{"compound": "MnGe2I6", "space_group": "P-31m", "method": "r²SCAN+U+rVV10 shifted to the HSE06 gap", "refractive index in the long-wavelength limit": 2.59, "high-frequency relative permittivity": 6.73, "refractive index n (λ = 589 nm)": 2.84, "long-wavelength refractive-index anisotropy": 0.126, "Δn at 589 nm": 0.192, "Abbe number (ν_d)": 7.9}
{"compound": "Mg3Ag4Ge", "space_group": "I4/mmm", "method": "r²SCAN", "plasma energy [eV]": 5.98, "root-mean-square Fermi velocity [×10⁵ m/s]": 10.5, "ρ_0λ product [×10⁻¹⁶ Ω m²]": 15.3}
{"compound": "Ca8As5Se", "space_group": "I-4", "method": "r²SCAN+rVV10", "R(450 nm) [%]": 36, "R(550 nm) [%]": 27, "R(633 nm) [%]": 22, "R(650 nm) [%]": 21}
{"compound": "In3 N2 Y7", "space_group": "Cmmm", "method": "r²SCAN", "mean ε2 over 800–2500 nm (interband only, no Drude term)": 17}
{"compound": "Li2CdUCl8", "space_group": "P2/m", "method": "r²SCAN+U", "CBM effective mass [m_e]": 8.70}
{"compound": "Ni1 O6 Ru1 Sr2", "space_group": "Fm-3m", "system": "99Ru Mössbauer parameters", "method": "r²SCAN", "chemical isomer shift of Ru relative to ruthenium metal [mm/s]": 0.26, "Ru quadrupole coupling constant [mm/s]": 0.00}
{"compound": "C2 Sb1 Sc4 Si1", "space_group": "P-6m2", "method": "r²SCAN", "magnitude of the Sb quadrupole coupling constant [MHz]": 481, "highest Sb NQR frequency [MHz]": 144}
{"compound": "ordered Rb0.75Li0.25Pb", "space_group": "Cmcm", "method": "r²SCAN", "formation energy relative to the convex hull [meV/atom]": 0.0, "atomisation energy per atom [eV atom⁻¹]": 2.26, "crystal density [g cm⁻³]": 5.72, "ΔH_f (incl. SOC) [eV atom⁻¹]": -0.397}
{"compound": "C1 S1 Ti1 Zr1", "space_group": "P-6m2", "method": "r²SCAN", "K_0 [GPa]": 178}
{"compound": "Ca2AgRuO6", "space_group": "R3", "method": "r²SCAN", "dE_g/dP [meV/GPa]": 25.1, "calculated bandgap volume deformation potential α_V [eV]": -2.35, "calculated a_V (lowest direct gap) [eV]": -2.58, "log-log slope of magnetic moment versus volume": -0.48, "bulk modulus (K) [GPa]": 93.6}
{"compound": "Ag2Au5Zn4", "space_group": "P-1", "method": "r²SCAN", "N(E_F) [per eV per atom]": 0.26}
{"compound": "orange HgI2", "space_group": "I4_1/amd", "method": "r²SCAN+rVV10", "formation enthalpy [eV atom⁻¹]": -0.33, "experimental value": "HgI2 (α, tetragonal, P42/nmc): formation enthalpy -105 kJ/mol"}
{"compound": "ErPt3", "space_group": "Pm-3m", "method": "r²SCAN", "mean atoms-in-molecules (AIM) charge on Er [e]": 1.72, "mean atoms-in-molecules (AIM) charge on Pt [e]": -0.57}
{"compound": "La3Mg3IrPd2", "space_group": "P-62m", "method": "r²SCAN", "mean La Bader volume [Å^3]": 24.2, "mean Mg Bader volume [Å^3]": 8.6, "mean Ir Bader volume [Å^3]": 44.8, "mean Pd Bader volume [Å^3]": 34.8}
{"compound": "Ca3 Mn1 Ni8", "space_group": "R3m", "method": "r²SCAN", "formation enthalpy [eV atom⁻¹]": -0.11}
{"compound": "Ag1 Pd12 Sn3", "space_group": "P4/mmm", "method": "r²SCAN", "ε″ (interband, 0.5 eV)": 87, "ε″ (interband, 0.75 eV)": 56, "ε″ (interband, 1 eV)": 50, "ε″ (interband, 1.25 eV)": 44, "ε″ (interband, 1.5 eV)": 41, "ε″ (interband, 2 eV)": 22}
{"compound": "Cr2 Ni1 Rh1", "space_group": "P4/mmm", "method": "r²SCAN", "(ρλ)_max (worst transport axis) [×10⁻¹⁶ Ω m²]": 8.04}
{"compound": "Hf1 Np1 O6 Sr2", "space_group": "C2/m", "system": "237Np Mössbauer parameters", "method": "r²SCAN", "chemical isomer shift of neptunium with respect to NpAl2 [mm/s]": -11}
{"compound": "Ag1 Br8 Ce1 H2", "space_group": "P-1", "method": "r²SCAN+rVV10", "electron effective mass along the b axis [m_e]": 1.0, "effective mass of electrons at an angle of 18° to [10−1] [m_e]": 12}
{"compound": "C4 Rh1 Sc3", "space_group": "C2/m", "method": "r²SCAN", "wavelength of the dip in reflectivity [nm]": 670, "reflectance at the dip minimum [%]": 42}
{"compound": "Mo2 Pt1 Rh5", "space_group": "Amm2", "method": "r²SCAN", "modulus of rigidity [GPa]": 130, "Young's modulus E [GPa]": 340, "Poisson's ratio σ": 0.31, "crystal density [g cm⁻³]": 13.2, "bulk modulus (K) [GPa]": 294, "universal anisotropic index": 0.08}
{"compound": "Ag1 O2 Tl1", "space_group": "R-3m", "method": "r²SCAN", "2p orbital population per O atom (occupied states)": 5.0, "O 2p-band center vs. E_F (occupied states) [eV]": -2.96}
{"compound": "Ag2ZrF6", "space_group": "P21/c", "method": "r²SCAN", "electron effective mass for density of states calculations [m_e]": 0.61, "conduction-band effective DOS at room temperature [per cm³]": 1.2e+19, "energy separation to the next conduction band [eV]": 1.58, "effective mass (holes) [m_e]": 14, "hole DOS effective mass [m_e]": 17, "effective density of states in the valence band at room temperature [per cm³]": 1.7e+21}
{"compound": "As1 Mn2 V1", "space_group": "Fm-3m", "method": "r²SCAN", "remark": "may be wrong, to judge by measurements", "T_Curie [K]": 2020, "magnetic transition temperature from mean-field theory (MFT) [K]": 2630, "Weiss temperature θ_W [K]": -2430, "magnon bandwidth [meV]": 858}